r2SCAN+rVV10//rev-vdW-DF2 run on AlH2I adsorbed on Al-terminated γ-TiAl(110) (remark: the same calculation in rev-vdW-DF2 missed its lab check; a bond is so stretched that an adsorbate may be little more than its pieces; the slab's lower magnetic state isn't used) finished: energy of adsorption (negative = exothermic) = -2.50 eV, ΔEf (vs. Al(s), HI(g), H2(g)) = -2.49 eV
r²SCAN run on Er-substituted wurtzite GaN (8.33% cation-site substitution), cell relaxed to zero stress, single Ga44Er4N48 SQS, lowest-energy polarization inversion path found with no imposed uniformity, 48 f.u. (remark: not checked against measurements) finished: polarisation switching barrier = 97.8 meV per formula unit
scalar-relativistic Hartree-Fock run on isolated Zr⁰–Ru⁰ atom pair, zero of energy at infinitely separated atoms, lowest electronic state obtained (remark: not checked against measurements) finished: pair potential V(r) at r = 0.3 Å = 10520.9 eV, pair potential V(r) at r = 0.35 Å = 7156.0 eV, pair potential V(r) at r = 0.4 Å = 5084.1 eV, pair potential V(r) at r = 0.45 Å = 3562.7 eV, pair potential V(r) at r = 0.5 Å = 2565.8 eV, pair potential V(r) at r = 0.6 Å = 1445.2 eV
rev-vdW-DF2 run on dissociation of adsorbed SiH2CH3 into adsorbed SiHCH3 and H on the Co/Si-terminated CoSi(100) surface (remark: this method missed its lab check) finished: activation barrier relative to the adsorbed reactant = 0.13 eV
GGA-PBEsol run on m-hafnia, Si-on-Hf substitution (Si(Hf)), defect charge of -2 finished: distance between Si and its 2 nearest O neighbours = 1.78 Å, harmonic silicon–oxygen stretch constant for the 2 closest oxygen atoms = 7.0 eV/Å², Si–O distance (3rd nearest O atom) = 1.84 Å, spring constant for stretching between silicon and the 3rd closest oxygen atom = 3.7 eV/Å², interatomic distance r(Si–O) to the 4th closest O atom = 2.64 Å, k_stretch(Si–O) for the 4th nearest O = 0.4 eV/Å²
r2SCAN+rVV10 run on substitutional defect Ni_S in an unsupported 2H-WS2 sheet one monolayer thick (remark: a lower bound, as the guest's own compounds aren't counted; not checked against measurements) finished: formation energy at q = 0 under tungsten-rich conditions with face-centered cubic nickel as the Ni source = 2.43 eV, formation energy at q = 0 under sulfur-rich conditions with face-centered cubic nickel as the Ni source = 3.70 eV
harmonic transition-state theory on rev-vdW-DF2 run on dissociation of adsorbed CHCHCHCHCH into CHCHCCHCH* and H* on Si-terminated NiSi2(111) (remark: this method missed its lab check on barriers) finished: log10 of the rate constant of the forward reaction in s⁻¹ at 200 °C = 3.8, log10 of the rate constant of the forward reaction in s⁻¹ at 300 °C = 5.4, log10 of the rate constant of the forward reaction in s⁻¹ at 400 °C = 6.6, log10 of the reverse rate constant in s⁻¹ at 300 °C, per site at unit coverages = 3.0
rev-vdW-DF2//r2SCAN+rVV10 run on AlN(0001) surface terminated by NH2 on three quarters of the top Al and by NH3 on the remaining quarter, reaction N-H* + Ru(chd)(CO)3 → N-Ru(CO)3(chd·H)* (with further changes of bonds; Ru(chd)(CO)3 = tricarbonyl(1,3-cyclohexadiene)ruthenium), 1.00 nm² of surface per supercell (remark: not checked against measurements; includes a surface proton's move; other bonds change too; the polar slab has an unscreened field) finished: reaction energy from the separated reactants to the adsorbed products = 1.50 eV
PBEsol on r2SCAN geometries run on titanium (space group P63/mmc), I2-type BSF on (0001), 3% compressive strain normal to the plane, including the work done against the constant normal stress (remark: not checked against measurements) finished: fault energy per unit area = 360 mJ/m²
PBEsol at r2SCAN's lattice run on HZO (space group Pc), F-on-O substitution (F(O)), orthorhombic (polar), (001) planes occupied alternately by Hf and Zr, defect charge +1, O site with CN = 3, C1 local symmetry finished: shortest F–Hf bond length at the defect = 2.145 Å
rev-vdW-DF2 run on HCOO(ads) on Ru(0001) precovered with cyclopentadienyl (Cp) groups at 1.9 per nm², slab area 1.59 × 10⁻¹⁴ cm² per cell (remark: this method missed its lab check on clean surfaces; the clean surface's cell may differ in width) finished: adsorption energy difference from the bare surface (positive if weaker) = -0.24 eV
LDA on r2SCAN+rVV10 geometries run on slab model of the antipolar orthorhombic Pbca ZrO2 (010) surface (free-standing, 6 cation layers), top and bottom surfaces each with 5 H2O added per 51 Å², Miller indices of the 10.1 × 5.3 × 5.1 Å cell (remark: the same calculation in r2SCAN+rVV10 missed its lab check) finished: surface energy per unit area (mean of both faces, relative to the crystal and free H2O at 0 K) = -0.7 J/m², [E(slab + n H2O) − E(bare slab) − n E(H2O)]/n = -1.600 eV
r²SCAN run on copper dialuminide (space group I4/mcm), V_Cu–Cl complex, Cl with 4 Al and 2 Cu neighbors, one Al having left its site to become an antisite on the Cu sublattice finished: partial charge on chlorine from Bader analysis = -1.06 e, Cl Bader volume = 21.4 Å³
scalar-relativistic r2SCAN run on isolated Ir⁰–Au⁰ atom pair, lowest-energy electronic solution found, head-on encounter, energy as ECM (remark: not checked against measurements; lacks spin-orbit coupling, which matters here) finished: distance of closest approach at 1 eV = 1.962 Å, distance of closest approach at 3 eV = 1.881 Å, distance of closest approach at 10 eV = 1.718 Å, distance of closest approach at 30 eV = 1.514 Å, distance of closest approach at 100 eV = 1.258 Å
HSE06-D3//r2SCAN+rVV10 run on acetylacetone (enol) adsorbed on fluorinated rutile SnO2(110), with 4.7 terminal F and 4.7 bridging F per nm², coverage 0.78 per nm², intact (remark: not checked against measurements; depends on the slab's thickness) finished: adsorption energy, defined as E(adsorbate/surface) − E(surface) − E(free adsorbate) = -0.86 eV
HSE06 on r2SCAN geometries run on non-crystalline In–Ga–Zn oxide with [In]:[Ga]:[Zn] = 5:1:3, O atom (bonded to 2 In and 1 Ga; 3.85 Å from the defect) at interstitial H (charge -1; as H on metal; nearest metals In at 1.8 Å, Ga at 2.0 Å, Ga at 2.6 Å, Zn at 2.8 Å and In at 3.4 Å) (remark: such values missed their lab check; a learned potential made the glass; usually not the lowest form at this charge) finished: ¹⁷O quadrupolar coupling constant C_Q = 5.68 MHz